First-principles data

tetragonal ordered Hf0.5Zr0.5C (No. 123) by MACE-MPA-0 (machine-learned potential) → incompressibility 280 GPa
tetragonal AuCuBi (No. 129) by PET-OMat-S (machine-learned potential) (remark: doubtful: it relaxed to a cell whose proportions differ from the given one's by over 8%) → incompressibility 80 GPa